Task: estimate the PBEsol+U result for the (0001) surface of ilmenite NiTiO3 [R-3] (18.4 Å film).
Answer: electron affinity 6.57 eV

Task: estimate the HSE06 result for the (11-20) facet of rhombohedral gallium aluminum arsenide (GaAlAs2) [R3m, No. 160] (4.0 Å film).
Answer: electron affinity 3.42 eV

Task: estimate the LDA result for the (110) monoclinic calcium bromide chloride surface [P2/m, No. 10] (10.6 Å film).
Answer: electron affinity 2.47 eV

Q: What does PBE give for the (10-10) surface of hexagonal-diamond Ge [P63/mmc] (6.9 Å film, hydrogen-capped)?
A: The electron affinity is 3.00 eV.

Q: What does LDA give for the (110) surface of chalcopyrite CuInS2 [I-42d] (9.9 Å film)?
A: The electron affinity is 4.86 eV.
As measured, CuInS2 (chalcopyrite, I-42d) has an electron affinity of 4.04 eV.

Q: What does PBEsol give for the (010) facet of orthorhombic magnesium cadmium oxide (MgCd3O4) [Amm2, No. 38] (13.0 Å film)?
A: The electron affinity is 5.02 eV.

Q: What does PBE give for the (110) zincblende SnGe surface (8.8 Å film, hydrogen-capped)?
A: The electron affinity is 3.97 eV.

Task: estimate the PBEsol result for the (11-20) rhombohedral Al3In2P2As3 surface [R3m, No. 160] (4.1 Å film).
Answer: electron affinity 3.74 eV